Computed values

Calculations on PdCrO2 (C2/m) (+1.5% uniaxial strain along [010]) with DFT-LDA yield a longest distance from Cr to its first shell of neighbours of 1.938 Å and a mean transverse strain of -0.368 %.
Calculations on CrPtS4 (P2/m) (+1% biaxial strain in the (100) plane) with rVV10 yield a longest distance from Cr to its first shell of neighbours of 2.412 Å and a strain normal to the (100) plane of -1.040 %.
Calculations on ordered CrSe0.5Te0.5 (Amm2) with GGA-PBEsol yield a longest distance from Cr to its first shell of neighbours of 2.779 Å.
With r2SCAN meta-GGA, we obtain for CrPb2O5 (C2/m) (+0.8% uniaxial strain along [100]) a longest distance from Cr to its first shell of neighbours of 1.654 Å and a mean transverse strain of -0.233 %.